{"compound": "RbFeBr3", "space_group": "No. 2", "method": "r²SCAN+U+rVV10", "electron DOS effective mass [mₑ]": 15, "effective density of states for electrons at room temperature [cm^-3]": 1.4e+21, "energy distance to the next-lowest conduction band with the same spin orientation [eV]": 0.00, "valence-band density-of-states effective mass [mₑ]": 26, "effective density of states for holes at room temperature [cm^-3]": 3.3e+21, "separation of the two highest valence bands in the VBM spin channel [eV]": 0.00}
{"compound": "C16H14N4O2S", "space_group": "No. 2", "method": "r²SCAN+rVV10", "electron DOS effective mass [mₑ]": 6.6, "effective density of states for electrons at room temperature [cm^-3]": 4.3e+20, "spacing of the two lowest CBs [eV]": 0.00, "hole effective mass mp* [mₑ]": 11, "valence-band density-of-states effective mass [mₑ]": 7.0, "effective density of states for holes at room temperature [cm^-3]": 4.6e+20}
{"compound": "hexagonal bismuth phosphate", "space_group": "No. 152", "method": "r²SCAN", "electron DOS effective mass [mₑ]": 2.1, "effective density of states for electrons at room temperature [cm^-3]": 7.8e+19, "spacing of the two lowest CBs [eV]": 0.18, "hole effective mass mp* [mₑ]": 3.8, "valence-band density-of-states effective mass [mₑ]": 6.1, "effective density of states for holes at room temperature [cm^-3]": 3.8e+20}
{"compound": "CaHf(PO4)2", "space_group": "Pnma", "method": "r²SCAN", "electron DOS effective mass [mₑ]": 11, "effective density of states for electrons at room temperature [cm^-3]": 9.2e+20, "spacing of the two lowest CBs [eV]": 0.00, "hole effective mass mp* [mₑ]": 3.3, "valence-band density-of-states effective mass [mₑ]": 5.6, "effective density of states for holes at room temperature [cm^-3]": 3.4e+20}
{"compound": "RbNaInBr3", "space_group": "No. 11", "method": "r²SCAN+rVV10", "electron DOS effective mass [mₑ]": 1.3, "effective density of states for electrons at room temperature [cm^-3]": 3.6e+19, "spacing of the two lowest CBs [eV]": 0.22, "hole effective mass mp* [mₑ]": 13, "valence-band density-of-states effective mass [mₑ]": 11, "effective density of states for holes at room temperature [cm^-3]": 9.4e+20}
{"compound": "Li5UO5", "space_group": "C2/m", "method": "r²SCAN+U", "electron DOS effective mass [mₑ]": 8.9, "effective density of states for electrons at room temperature [cm^-3]": 6.7e+20, "energy distance to the next-lowest conduction band with the same spin orientation [eV]": 0.01, "valence-band density-of-states effective mass [mₑ]": 31, "effective density of states for holes at room temperature [cm^-3]": 4.3e+21, "separation of the two highest valence bands in the VBM spin channel [eV]": 1.29}
{"compound": "RbLaF4", "space_group": "No. 123", "method": "r²SCAN", "electron DOS effective mass [mₑ]": 5.9, "effective density of states for electrons at room temperature [cm^-3]": 3.6e+20, "spacing of the two lowest CBs [eV]": 0.03, "hole effective mass mp* [mₑ]": 4.0, "valence-band density-of-states effective mass [mₑ]": 5.5, "effective density of states for holes at room temperature [cm^-3]": 3.2e+20}
{"compound": "Rb3MgNi2F9", "space_group": "No. 164", "method": "r²SCAN+U", "electron DOS effective mass [mₑ]": 14, "effective density of states for electrons at room temperature [cm^-3]": 1.3e+21, "energy distance to the next-lowest conduction band with the same spin orientation [eV]": 0.06, "valence-band density-of-states effective mass [mₑ]": 45, "effective density of states for holes at room temperature [cm^-3]": 7.7e+21, "separation of the two highest valence bands in the VBM spin channel [eV]": 0.00}
{"compound": "K3Y2RhO6", "space_group": "C2/m", "method": "r²SCAN", "electron DOS effective mass [mₑ]": 8.8, "effective density of states for electrons at room temperature [cm^-3]": 6.5e+20, "spacing of the two lowest CBs [eV]": 0.00, "hole effective mass mp* [mₑ]": 9.4, "valence-band density-of-states effective mass [mₑ]": 13, "effective density of states for holes at room temperature [cm^-3]": 1.2e+21}
{"compound": "orthorhombic indium vanadate", "method": "r²SCAN", "electron DOS effective mass [mₑ]": 4.6, "effective density of states for electrons at room temperature [cm^-3]": 2.5e+20, "spacing of the two lowest CBs [eV]": 0.10, "hole effective mass mp* [mₑ]": 1.9, "valence-band density-of-states effective mass [mₑ]": 1.9, "effective density of states for holes at room temperature [cm^-3]": 6.8e+19}
{"compound": "Na2AsH", "space_group": "I4mm", "method": "r²SCAN", "electron DOS effective mass [mₑ]": 0.22, "effective density of states for electrons at room temperature [cm^-3]": 2.7e+18, "spacing of the two lowest CBs [eV]": 3.85, "hole effective mass mp* [mₑ]": 1.4, "valence-band density-of-states effective mass [mₑ]": 2.5, "effective density of states for holes at room temperature [cm^-3]": 9.7e+19}
{"compound": "SrSiS3", "space_group": "No. 12", "method": "r²SCAN", "electron DOS effective mass [mₑ]": 1.6, "effective density of states for electrons at room temperature [cm^-3]": 5.2e+19, "spacing of the two lowest CBs [eV]": 0.15, "hole effective mass mp* [mₑ]": 1.4, "valence-band density-of-states effective mass [mₑ]": 1.7, "effective density of states for holes at room temperature [cm^-3]": 5.7e+19}
{"compound": "GaGeSbSe", "space_group": "No. 156", "method": "r²SCAN+rVV10", "electron DOS effective mass [mₑ]": 0.18, "effective density of states for electrons at room temperature [cm^-3]": 2e+18, "spacing of the two lowest CBs [eV]": 1.36, "hole effective mass mp* [mₑ]": 0.28, "valence-band density-of-states effective mass [mₑ]": 0.99, "effective density of states for holes at room temperature [cm^-3]": 2.5e+19}
{"compound": "C4H12N6NiS2", "space_group": "No. 14", "method": "r²SCAN+rVV10", "electron DOS effective mass [mₑ]": 3.2, "effective density of states for electrons at room temperature [cm^-3]": 1.4e+20, "spacing of the two lowest CBs [eV]": 0.08, "hole effective mass mp* [mₑ]": 14, "valence-band density-of-states effective mass [mₑ]": 15, "effective density of states for holes at room temperature [cm^-3]": 1.4e+21}
{"compound": "GdYAg2Se4", "space_group": "No. 35", "method": "r²SCAN", "electron DOS effective mass [mₑ]": 0.39, "effective density of states for electrons at room temperature [cm^-3]": 6.1e+18, "energy distance to the next-lowest conduction band with the same spin orientation [eV]": 0.25, "hole effective mass mp* [mₑ]": 0.60, "valence-band density-of-states effective mass [mₑ]": 0.58, "effective density of states for holes at room temperature [cm^-3]": 1.1e+19}
{"compound": "MgP2", "space_group": "No. 64", "method": "r²SCAN", "electron DOS effective mass [mₑ]": 0.21, "effective density of states for electrons at room temperature [cm^-3]": 2.4e+18, "spacing of the two lowest CBs [eV]": 0.22, "hole effective mass mp* [mₑ]": 0.72, "valence-band density-of-states effective mass [mₑ]": 0.88, "effective density of states for holes at room temperature [cm^-3]": 2.1e+19}
{"compound": "orthorhombic nickel arsenate", "method": "r²SCAN+U", "electron DOS effective mass [mₑ]": 0.24, "effective density of states for electrons at room temperature [cm^-3]": 3e+18, "energy distance to the next-lowest conduction band with the same spin orientation [eV]": 0.56, "opposite-spin CB edge relative to the overall CB minimum [eV]": 0.08, "hole effective mass mp* [mₑ]": 2.5, "valence-band density-of-states effective mass [mₑ]": 1.7}
{"compound": "KLiMn(CO3)(PO4)", "space_group": "No. 4", "method": "r²SCAN+U", "electron DOS effective mass [mₑ]": 6.9, "effective density of states for electrons at room temperature [cm^-3]": 4.5e+20, "energy distance to the next-lowest conduction band with the same spin orientation [eV]": 0.00, "hole effective mass mp* [mₑ]": 12, "valence-band density-of-states effective mass [mₑ]": 13, "effective density of states for holes at room temperature [cm^-3]": 1.2e+21}
{"compound": "C11H20Cl2GeN2", "space_group": "Cc", "method": "r²SCAN+rVV10", "electron DOS effective mass [mₑ]": 4.4, "effective density of states for electrons at room temperature [cm^-3]": 2.3e+20, "spacing of the two lowest CBs [eV]": 0.00, "hole effective mass mp* [mₑ]": 28, "valence-band density-of-states effective mass [mₑ]": 15, "effective density of states for holes at room temperature [cm^-3]": 1.5e+21}
{"compound": "NaBa4Al2B8O18Cl3", "space_group": "No. 102", "method": "r²SCAN", "electron DOS effective mass [mₑ]": 0.59, "effective density of states for electrons at room temperature [cm^-3]": 1.1e+19, "spacing of the two lowest CBs [eV]": 0.39, "hole effective mass mp* [mₑ]": 1.5, "valence-band density-of-states effective mass [mₑ]": 6.0, "effective density of states for holes at room temperature [cm^-3]": 3.7e+20}
{"compound": "C10H20Cl2CuN4O10", "space_group": "No. 2", "method": "r²SCAN+rVV10", "electron DOS effective mass [mₑ]": 6.5, "effective density of states for electrons at room temperature [cm^-3]": 4.1e+20, "energy distance to the next-lowest conduction band with the same spin orientation [eV]": 1.70, "opposite-spin CB edge relative to the overall CB minimum [eV]": 1.75, "hole effective mass mp* [mₑ]": 19, "valence-band density-of-states effective mass [mₑ]": 8.7}
{"compound": "Sr3LaCr2Mo2O12", "space_group": "No. 6", "method": "r²SCAN+U", "electron DOS effective mass [mₑ]": 0.53, "effective density of states for electrons at room temperature [cm^-3]": 9.7e+18, "energy distance to the next-lowest conduction band with the same spin orientation [eV]": 0.56, "opposite-spin CB edge relative to the overall CB minimum [eV]": 0.95, "hole effective mass mp* [mₑ]": 2.2, "valence-band density-of-states effective mass [mₑ]": 2.2}
{"compound": "RbTlTiO3", "space_group": "Cmcm", "method": "r²SCAN", "electron DOS effective mass [mₑ]": 2.5, "effective density of states for electrons at room temperature [cm^-3]": 1e+20, "spacing of the two lowest CBs [eV]": 0.59, "hole effective mass mp* [mₑ]": 2.3, "valence-band density-of-states effective mass [mₑ]": 6.5, "effective density of states for holes at room temperature [cm^-3]": 4.2e+20}
{"compound": "C12H9F3N2Si", "space_group": "P-1", "method": "r²SCAN+rVV10", "electron DOS effective mass [mₑ]": 5.1, "effective density of states for electrons at room temperature [cm^-3]": 2.9e+20, "spacing of the two lowest CBs [eV]": 0.38, "hole effective mass mp* [mₑ]": 1.8, "valence-band density-of-states effective mass [mₑ]": 3.0, "effective density of states for holes at room temperature [cm^-3]": 1.3e+20}
{"compound": "C12H14CdN4O7S", "space_group": "No. 9", "method": "r²SCAN+rVV10", "electron DOS effective mass [mₑ]": 10, "effective density of states for electrons at room temperature [cm^-3]": 7.9e+20, "spacing of the two lowest CBs [eV]": 0.00, "hole effective mass mp* [mₑ]": 9.3, "valence-band density-of-states effective mass [mₑ]": 8.0, "effective density of states for holes at room temperature [cm^-3]": 5.7e+20}
{"compound": "K3ScSb2", "space_group": "Ibam", "method": "r²SCAN+rVV10", "electron DOS effective mass [mₑ]": 3.6, "effective density of states for electrons at room temperature [cm^-3]": 1.7e+20, "spacing of the two lowest CBs [eV]": 0.00, "hole effective mass mp* [mₑ]": 1.2, "valence-band density-of-states effective mass [mₑ]": 2.9, "effective density of states for holes at room temperature [cm^-3]": 1.3e+20}
{"compound": "Cd4Te2SeS", "space_group": "No. 121", "method": "r²SCAN+rVV10", "electron DOS effective mass [mₑ]": 0.10, "effective density of states for electrons at room temperature [cm^-3]": 8.5e+17, "spacing of the two lowest CBs [eV]": 2.23, "hole effective mass mp* [mₑ]": 0.58, "valence-band density-of-states effective mass [mₑ]": 1.4, "effective density of states for holes at room temperature [cm^-3]": 4.1e+19}
{"compound": "BiCu2AlS4", "space_group": "No. 121", "method": "r²SCAN", "electron DOS effective mass [mₑ]": 0.94, "effective density of states for electrons at room temperature [cm^-3]": 2.3e+19, "spacing of the two lowest CBs [eV]": 0.81, "hole effective mass mp* [mₑ]": 1.3, "valence-band density-of-states effective mass [mₑ]": 4.9, "effective density of states for holes at room temperature [cm^-3]": 2.7e+20}
{"compound": "In2Te2S", "space_group": "No. 44", "method": "r²SCAN+rVV10", "electron DOS effective mass [mₑ]": 0.16, "effective density of states for electrons at room temperature [cm^-3]": 1.5e+18, "spacing of the two lowest CBs [eV]": 1.50, "hole effective mass mp* [mₑ]": 0.66, "valence-band density-of-states effective mass [mₑ]": 1.4, "effective density of states for holes at room temperature [cm^-3]": 4.2e+19}
{"compound": "C20H20O6", "space_group": "P-1", "method": "r²SCAN+rVV10", "electron DOS effective mass [mₑ]": 4.8, "effective density of states for electrons at room temperature [cm^-3]": 2.6e+20, "spacing of the two lowest CBs [eV]": 0.11, "hole effective mass mp* [mₑ]": 9.7, "valence-band density-of-states effective mass [mₑ]": 10, "effective density of states for holes at room temperature [cm^-3]": 8.1e+20}
{"compound": "CdZnTeSe", "space_group": "No. 160", "method": "r²SCAN+rVV10", "electron DOS effective mass [mₑ]": 0.11, "effective density of states for electrons at room temperature [cm^-3]": 9.4e+17, "spacing of the two lowest CBs [eV]": 1.26, "hole effective mass mp* [mₑ]": 0.51, "valence-band density-of-states effective mass [mₑ]": 1.2, "effective density of states for holes at room temperature [cm^-3]": 3.2e+19}
{"compound": "Ag2MgCl6", "space_group": "No. 14", "method": "r²SCAN+rVV10", "electron DOS effective mass [mₑ]": 6.2, "effective density of states for electrons at room temperature [cm^-3]": 3.8e+20, "energy distance to the next-lowest conduction band with the same spin orientation [eV]": 0.00, "hole effective mass mp* [mₑ]": 4.3, "valence-band density-of-states effective mass [mₑ]": 7.4, "effective density of states for holes at room temperature [cm^-3]": 5e+20}